First-principles data

Calculations on Fm-3m Cu(100) on I4/mmm MoSi2(001) with r²SCAN+rVV10 yield a work of separation (WoS) of 3.43 J m-2, a minimum atom–atom distance between film and substrate of 2.26 Å and a contact potential difference Φ(film) − Φ(substrate) of 0.0689 eV.

Calculations on Ccce AuSn4(010) on Fm-3m NaBr(100) with r²SCAN+rVV10 (remark: this method failed a lab check: work of separation) yield a work of separation (WoS) of 0.273 J m-2.